First-principles data

| Compound | Space group | Case | Theory | Remark | Result |
|---|---|---|---|---|---|
| CdZn2STe2 | I-4m2 | +1.5% strain applied along the [001] axis | PBEsol | - | strain-induced change in total energy 0.699 meV per atom; uniaxial stress (tension positive) 0.572 GPa |
| HfTe2 (hafnium ditelluride) | P63mc | - | r2SCAN | - | mean density of states in a window of roughly ±0.2 eV centred on E_F 0.188 states/eV per atom |
| Hg4ZnS5 | I-4m2 | +0.5% strain applied along the [100] axis | vdW-DF-cx | - | V/N 24.0 Å³ per atom |
| TiCo3Ga4 | P4/mmm | - | HSE06 | - | V/N 12.5 Å³ per atom |
| Fe3GaAl2 | P4/mmm | -1.2% biaxial strain in the (001) plane | r2SCAN | doubtful: it relaxed to a cell whose proportions differ from the given one's by over 8% | lowest ω_opt(Γ) (< 0 if imaginary) -106.0 cm-1 |
| Sc3Al2N5 | I4/mmm | - | PBEsol | - | V/N 10.2 Å³ per atom |
| BaCd2S3 | Immm | cell parameters taken from BaSr2S3 | TPSS | - | calculated direct gap E_g,dir 0.700 eV |
| Au2In2Sb | P-3m1 | - | PBEsol | - | V/N 23.5 Å³ per atom |